DFT results

[r2SCAN molecular dynamics] initially bare Ge(100), with buckled dimers (p(2×2)), then modified (added HF: 6.3 per nm²), recoil ejection of GeF2 from the surface, kick along the outward normal to the group GeF2 as a whole, which has 2 Ge-Ge bonds to the surface and whose Ge lies 3.38 Å below the highest atom, 1.28 nm² cell at 0 K, one trajectory after a recoil of 3.928 eV: Δz of GeF2 at 391.3 fs = 3.51 Å, Δz of GeF2 at 470.8 fs = 4.00 Å, Δz of GeF2 at 557.8 fs = 4.50 Å